Simulation summary

aqueous half-reaction [WO(OH)3(H2O)2] + H⁺ + e⁻ ⇌ [W(OH)4(H2O)2] / PBE0-D3(BJ)/SMD//B3LYP-D4 with no outer waters (remark: the same calculation in ωB97M-V/SMD missed its lab check; the method's mean absolute error on like measurements is 0.38 V) / standard reduction potential vs SHE: -0.91 V
amorphous Si3N4 surface with 4.3 NH2 nm⁻² and 4.3 NH nm⁻², (cyclopentadienyl)tris(dimethylamido)hafnium adsorbed on a full inhibitor layer of CF3COOH (bound by CF3COOH + NH2* → C2O2F3* + NH3; 3.4 per nm²), less one molecule per cell,, 1.16 nm² cell / HSE06-D3(BJ)//r2SCAN+rVV10 (remark: not checked against measurements; one patch of a glass that a learned potential made; the slab has a lower form) / molecular adsorption energy (negative if bound): -0.94 eV